Calculated properties

NaLiCu2Te2 in P-3m1 by LDA (remark: doubtful: it includes the strain energy of another functional's geometry) => formation energy -0.43 eV atom⁻¹